ZrMo3S7Te (space group P3m1), neutral Mo vacancy (site 3 of 3), 36-atom cell by r2SCAN+rVV10 -> DOS within ~0.4 eV of E_F 0.307 states/eV per atom
Y3Fe4Ga4 (space group I-43m), (001) facet, 10.9 Å thick film by HSE12 (remark: doubtful) -> E_vac − E_F 4.58 eV
Hf2CrIr (space group P4/mmm) by DFT-HSE06 -> calculated energy band gap 0.00 eV
Sr4TaTi3O12 (space group Im-3m), neutral vacant strontium site, 40-atom supercell, referenced to the pure elements by DFT-HSE06 (remark: doubtful: it includes the strain energy of another functional's geometry) -> E_form 2.90 eV
TaFeRhZn (space group F-43m), niobium incorporated on the tantalum sublattice, 1 of 8 replaced by DFT-PBEsol -> energy of substitution 0.21 eV
MoW2Al3O12 (space group C2/m) by DFT-PBEsol -> mean atomic volume 10.0 Å3/atom
ZrAgZn2 (space group Fm-3m) by DFT-r2SCAN -> E_form -0.18 eV per atom
Cs3AgF4 (space group Immm) by DFT-r2SCAN -> E_form -2.42 eV per atom